Calculated properties

a-W63Zr29N8 was studied in r2SCAN (remark: a learned potential made the glass; the density missed its lab check), where its Young's modulus E equals 138.021 GPa, its mean coordination by solid-angle shells equals 12.073 and its mean bond length by solid-angle shells equals 2.936 Å.